Calculated properties

With derived from HSE06, and from the study of self-trapping (r²SCAN, with the carrier's self-interaction removed), with any spin-orbit correction, we obtain for scheelite-type MoBaO₄ in I4₁/a, No. 88 a computed band gap (including any spin-orbit correction) minus the self-trapped electron level depth of 3.62 eV.